Simulation summary

When Ag2TeS3 (Cmc21) is calculated with r2SCAN with spin-orbit coupling, the r2SCAN overall share of conduction-band-edge spins along a single axis is 91 % and the valley splitting energy at the top of the valence band with the r2SCAN meta-GGA is 0.000 meV.